Computed values

PBEsol on r²SCAN+rVV10 geometries predicts that TiO2 crystallized in the anatase phase ((112) film coherently strained by +0.5% in plane, C2/c, crystal frame of undistorted anatase with a ≤ b) (remark: not checked against measurements) has a mean Born effective charge of Ti along a of 6.55 e, a mean Born effective charge of Ti along b of 6.55 e, a mean Born effective charge of Ti along c of 5.74 e, a mean Born effective charge of O along a of -3.28 e, a mean Born effective charge of O along b of -3.28 e and a mean Born effective charge of O along c of -2.87 e.